Computed values

Within PET-OMAD-S (machine-learned potential), CN (P63mc) is found to have a total energy with respect to the Pnnm structure of 1281 meV atom⁻¹.
Within DFT (PBEsol), monoclinic Sn₃Si₃C₄Ge₂ (Cm, No. 8) ((001) biaxial strain, ε = +1.6%) is found to have a D(E) averaged from about 0.4 eV below to about 0.4 eV above EF of 0.175 states/eV per atom, an E_strained − E_unstrained of 5.012 meV atom⁻¹ and a mean in-plane normal stress in the tension-positive convention of 3.017 GPa.